| crystal | space group | system | method | remark | isotropic component of the ¹⁷⁷Hf hyperfine tensor [MHz] | dipolar ¹⁷⁷Hf hyperfine coupling constant T (A∥ = a_iso + 2T) [MHz] |
|---|---|---|---|---|---|---|
| baddeleyite-type HfO2 | - | defect pair of an Al-for-Hf substitution and a W-for-Hf substitution, charge -2, spin 3/2, about C1 symmetry, nucleus: Hf with 7 O at 2.02 to 2.27 Å, 3.36 Å from the atom with the most spin | PBEsol on HSE06 geometries | hardly checked against measurements for such a metal; the isotropic part lacks core polarization | 9.05 | -0.31 |
| HfZrO4 | Pc | Mg on Hf's site next to a vacancy of O, polar orthorhombic phase, Hf and Zr in alternate (001) planes, charge +1, spin 1/2, on the O site with 2 Hf and 1 Zr at a mean 2.11 Å, about C1 symmetry, nucleus: Hf with 7 O at 2.03 to 2.28 Å, 3.16 Å from the atom with the most spin | r2SCAN on HSE06 geometries | this charge is never the stable one; the isotropic part lacks core polarization | -0.86 | 0.24 |